Calculations on neutral H in an interstitial position (H_i) in CaPdIn (P31m) (27-atom cell, from the pure elements) with DFT (r2SCAN) yield an E_f of -0.19 eV. With MACE-MPA-0 (machine-learned potential), we obtain for La3Cu2Sn2 (Immm) (remark: without LO-TO splitting) a highest Γ-point phonon frequency of 196 cm^-1. Calculations on a neutral vacancy on the Ti sublattice (V_Ti) in Ti2TaGe2 (P4/mbm) (30-atom cell, from the pure elements) with DFT (r2SCAN) yield an E_f of 3.30 eV. With DFT (LDA), we obtain for Ta-site Mo (Mo_Ta) (site 1 of 2) in TiTa2NbC4 (P4mm) (1 in 8) (remark: doubtful: it includes the strain energy of another functional's geometry) a substitution energy of 1.44 eV. Calculations on a neutral vacancy on the Ge sublattice (V_Ge) in ZrTiGe2Te2 (P4mm) (24-atom cell) with DFT-PBEsol yield an avg. 1NN radial relaxation around the defect (+ outward, − inward) of -0.021 Å and a maximum atomic displacement in the host lattice of 0.079 Å. With DFT (r2SCAN), we obtain for a neutral V vacancy in Nb4VC2N3 (Amm2) (50-atom cell) a density of states N(E) averaged over approximately EF ± 0.4 eV of 0.443 states/eV per atom. Experiment gives PuP (Fm-3m) an ordered moment of 0.77 μB (NaCl type, for Pu, neutron diffraction). Calculations on rocksalt PuP with DFT (r2SCAN) yield a density of states N(E) averaged over approximately EF ± 0.4 eV of 1.576 states/eV per atom, a DOS spin polarization near EF of 96.06 % and a maximum site-projected spin moment of 4.960 μ_B. With DFT (r2SCAN), we obtain for the (010) surface of Co5PdNi6 (Cmmm) (15.7 Å film) a work function φ of 4.60 eV. With WC, we obtain for Mg-site Li (Li_Mg) in RbNaMg2Bi2 (P4mm) (1 in 8) (remark: doubtful: it includes the strain energy of another functional's geometry) a substitution energy of 0.18 eV. With hybrid DFT (HSE06), we obtain for a (1 0 0)-oriented In2PSb surface (C2) (4.4 Å film) a computed band gap Eg of 2.09 eV. Calculations on Sr2LaRh (R3m) with r2SCAN+SOC yield a computed band gap Eg of 0.00 eV. With SG4, we obtain for Ga4As3Bi (P-43m) a computed band gap Eg of 0.00 eV.